Compound; Case; Method; Remark; Result
heavily doped SiGe (F-43m) with 3.12% substitution of Si by P ([P] = 7.3×10²⁰ cm⁻³); ordered alloy, periodic array of neutral dopants, at the undoped r2SCAN lattice; r²SCAN; not checked against measurements; change from spin-orbit coupling in the Fermi level's depth in the band (undoped host with as many electrons in rigid bands) 0.000 eV
reaction SiH3N(CH3)2* → SiH2N(CH3)2* + H* on Si-terminated ZrSi2(021) (axes c < a < b); -; RPBE//rev-vdW-DF2; DFT didn't follow the whole path; energy of the transition state relative to the gas-phase reactant 0.35 eV
the gas-phase reaction Al(CH3O)(CH3)2 → AlH(CH3)2 + HCHO; -; r2SCAN+rVV10//PBE0-D3(BJ); "the same calculation in ωB97M-V missed its lab check on main-group barriers; the saddle lies below the separated products"; activation enthalpy at 298 K (one step) 183.9 kJ/mol
gas-phase dissociation Mg(vinyl)2⁻ → Mg(vinyl) + C2H3⁻; -; ωB97M-V//ωB97X-D3(BJ); not checked against measurements; dissociation energy at 0 K 2.61 eV
isolated system of one neutral tin atom and one neutral tantalum atom; lowest electronic state found, head-on collision, by centre-of-mass energy; scalar-relativistic r2SCAN; "not checked against measurements; lacks spin-orbit coupling, which matters here"; "distance of closest approach (at 1 eV) 2.041 Å; distance of closest approach (at 3 eV) 1.947 Å; distance of closest approach (at 10 eV) 1.762 Å; distance of closest approach (at 30 eV) 1.525 Å; distance of closest approach (at 100 eV) 1.239 Å"
RuCl2(CO)3(a) → RuCl(CO)3(a) + Cl(a) on the (110) face of CsCl-prototype RuSi terminated by both Ru and Si; -; RPBE//rev-vdW-DF2; -; "activation barrier from the adsorbed reactant 0.19 eV; energy of the transition state relative to the gas-phase reactant -0.99 eV"
O interstitial in an amorphous In-Ga mixed oxide (In:Ga = 1:5 by moles of metal); at a site where it rests at charge 0 as a peroxide ion, with O bonded to Ga at 1.93 Å, Ga at 2.01 Å, and O bonded to Ga at 1.94 Å, Ga at 2.18 Å; HISS; "a learned potential made the glass; not checked against measurements, and a related check on crystals missed; a single hole may be bound too weakly; one site in one model"; "transition level below conduction band (0/-1) 1.37 eV; transition level below conduction band (-1/-2) 2.31 eV; transition level above valence band (0/-1) 2.84 eV; transition level above valence band (-1/-2) 1.91 eV"
tetragonal rutile tin(IV) oxide; oxygen–tin divacancy (V_O–V_Sn), charge -1, spin 1/2, about C1 symmetry, nucleus: Sn with 6 O at 2.02 to 2.08 Å, 3.93 Å from the atom with the most spin; r2SCAN on HSE06 geometries; -; net spin on the atom (in its Voronoi cell) 0.000 electrons
bimolecular gas-phase exchange MoO2Br2 + SiH2Cl2 → MoH(O)2Br + SiHBrCl2; -; transition-state theory with Eckart tunneling on PW6B95-D3(BJ)//ωB97X-D3(BJ); not checked against measurements; "log10 of the rate constant in cm³ molecule⁻¹ s⁻¹ (100 °C, high-pressure limit) -29.4; log10 of the rate constant in cm³ molecule⁻¹ s⁻¹ (200 °C, high-pressure limit) -26.4; log10 of the rate constant in cm³ molecule⁻¹ s⁻¹ (300 °C, high-pressure limit) -24.4; log10 of the rate constant in cm³ molecule⁻¹ s⁻¹ (400 °C, high-pressure limit) -23.0"
amorphous In-Ga-Zn oxide (In:Ga:Zn = 2:3:1); "O atom (bonded to 3 Ga; 2.50 Å from the defect) at an O vacancy (charge +2; the missing O was bonded to 1 In and 2 Ga; nearest metals Ga at 2.2 Å, In at 2.3 Å, Ga at 2.4 Å, Ga at 3.4 Å and Zn at 3.5 Å)"; r²SCAN; "not checked against measurements; a learned potential made the glass; without the cell's charged background, about 0.2 eV higher per unit of positive charge; with the core hole its sign may differ"; "initial-state O 1s binding-energy shift (relative to its element's mean in the defect-free film) 0.04 eV; initial-state O 1s binding-energy shift (relative to the same atom without the defect) 0.76 eV"
A15 Mo3Ge; -; r2SCAN + Boltzmann transport; this method missed its lab check; "phonon-limited resistivity at 295 K 15.1 μΩ cm; phonon-limited resistivity at 373 K 19.6 μΩ cm; phonon-limited resistivity at 673 K 36.4 μΩ cm"
H-terminated Si0.5Ge0.5(100)-(2×1) (one H per dimer atom); "C atom (bonded to H, C and N; one of 2 alike) of intact adsorbed 1,3-dimethylimidazol-2-ylidene, coverage 0.82 per nm²"; HSE06 ΔSCF on r2SCAN+rVV10 geometries; "one random arrangement of the alloy; at best metastable, as a reacted form is lower; a bond of the surface opens; less sure, as electrons probably drifted into a level that the hole pulls down"; core-level C 1s binding energy (from the vacuum level of the adsorbate-free surface, calibrated to one measured line) 291.75 eV